Simulation summary

AgMgCr4Se8 in F-43m, at 300 K; r2SCAN (remark: metallic, and in good metals electrons carry most of the heat; the lattice part leaves out scattering by electrons, so may be too high); κ_lat 5.4 W/(m K); monoisotopic lattice thermal conductivity 5.5 W/(m K); lattice thermal conductivity at a grain size of 100 nm 2.6 W/(m K); thermal diffusivity due to phonons 3.0 mm²/s; volumetric heat capacity at constant volume 1.78 MJ/(m³ K); heat-capacity-weighted mean anharmonic linewidth relative to frequency (%) 1.1
La4Si2O7S3 in I41/amd, at 300 K; r2SCAN; lattice thermal conductivity κ_L in the a direction 2.0 W/(m K); κ_L along b 2.0 W/(m K); κ_L,c 1.4 W/(m K)
D022 Pd3V, T/K = 600; r2SCAN (remark: metallic, and in good metals electrons carry most of the heat; the lattice part leaves out scattering by electrons, so may be too high); lattice thermal conductivity κ_L in the a direction 3.2 W/(m K); κ_L along b 3.2 W/(m K); κ_L,c 3.3 W/(m K)
CuInSe2 in P3m1, at 300 K; r2SCAN+rVV10; κ_lat 4.2 W/(m K); monoisotopic lattice thermal conductivity 4.2 W/(m K); lattice thermal conductivity at a grain size of 100 nm 2.5 W/(m K); thermal diffusivity due to phonons 2.6 mm²/s; volumetric heat capacity at constant volume 1.64 MJ/(m³ K); heat-capacity-weighted mean anharmonic linewidth relative to frequency (%) 3.9 [measured: CuInSe2 (chalcopyrite, I-42d): thermal conductivity 3.7 W/(m K) (300 K)]
Mo3WTe2S6 in P-6m2, T/K = 600; r2SCAN+rVV10 (remark: metallic, and in good metals electrons carry most of the heat; the lattice part leaves out scattering by electrons, so may be too high); κ_lat 24 W/(m K); monoisotopic lattice thermal conductivity 27 W/(m K); lattice thermal conductivity at a grain size of 100 nm 14 W/(m K); thermal diffusivity due to phonons 12 mm²/s; volumetric heat capacity at constant volume 2.03 MJ/(m³ K); heat-capacity-weighted mean anharmonic linewidth relative to frequency (%) 0.64
Nb2Te3 in C2/m, T/K = 600; r2SCAN+rVV10 (remark: metallic, and in good metals electrons carry most of the heat; the lattice part leaves out scattering by electrons, so may be too high); κ_lat 1.3 W/(m K); monoisotopic lattice thermal conductivity 1.3 W/(m K); lattice thermal conductivity at a grain size of 100 nm 1.0 W/(m K); thermal diffusivity due to phonons 0.76 mm²/s; volumetric heat capacity at constant volume 1.65 MJ/(m³ K); heat-capacity-weighted mean anharmonic linewidth relative to frequency (%) 3.4
KPrF4 in Pnma, at 300 K; r2SCAN; lattice thermal conductivity κ_L in the a direction 2.4 W/(m K); κ_L along b 3.9 W/(m K); κ_L,c 1.5 W/(m K)
GdNaO2 in I4_1/amd, T/K = 300; r2SCAN; κ_lat 6.3 W/(m K); monoisotopic lattice thermal conductivity 6.3 W/(m K); lattice thermal conductivity at a grain size of 100 nm 3.6 W/(m K); thermal diffusivity due to phonons 2.5 mm²/s; volumetric heat capacity at constant volume 2.51 MJ/(m³ K); heat-capacity-weighted mean anharmonic linewidth relative to frequency (%) 2.8
sanbornite (BaSi2O5), T/K = 300; r2SCAN; κ_lat 2.4 W/(m K); monoisotopic lattice thermal conductivity 2.5 W/(m K); lattice thermal conductivity at a grain size of 100 nm 2.1 W/(m K); thermal diffusivity due to phonons 1.3 mm²/s; volumetric heat capacity at constant volume 1.82 MJ/(m³ K); heat-capacity-weighted mean anharmonic linewidth relative to frequency (%) 2.8
BaNd2MnS5 in I4/mcm, at 300 K; r2SCAN; κ_lat 1.3 W/(m K); monoisotopic lattice thermal conductivity 1.3 W/(m K); lattice thermal conductivity at a grain size of 100 nm 1.0 W/(m K); thermal diffusivity due to phonons 0.78 mm²/s; volumetric heat capacity at constant volume 1.62 MJ/(m³ K); heat-capacity-weighted mean anharmonic linewidth relative to frequency (%) 3.9
V2CaO5 in Pmmn, T/K = 600; r2SCAN+U; lattice thermal conductivity κ_L in the a direction 4.3 W/(m K); κ_L along b 3.7 W/(m K); κ_L,c 2.3 W/(m K)
rock-salt SrS in Fm-3m, at 300 K; r2SCAN+rVV10; κ_lat 14 W/(m K); monoisotopic lattice thermal conductivity 14 W/(m K); lattice thermal conductivity at a grain size of 100 nm 7.2 W/(m K); thermal diffusivity due to phonons 9.7 mm²/s; volumetric heat capacity at constant volume 1.44 MJ/(m³ K); heat-capacity-weighted mean anharmonic linewidth relative to frequency (%) 0.96